{"compound": "θ-copper dialuminide", "method": "r2SCAN+rVV10", "percentage deviation of the relaxed volume from the rev-vdW-DF2 result [%]": -3.4}